With PBE0-D3(BJ), we obtain for the gas-phase reaction Co(Me-amd)2 → Co(Me-amd) + Me-amd (Me-amd: N,N'-dimethylacetamidinato) (remark: a ground state's spin is unsure) a shortest Co-N distance to the leaving ligand in the reactant of 2.016 Å, a longest Co-N distance to the leaving ligand in the reactant of 2.020 Å, a total Wiberg-Mayer bond order to the leaving ligand of 0.68, a Bader charge on the leaving ligand in the reactant of -0.62 e and an electronic dissociation energy to unrelaxed fragments of 432 kJ/mol.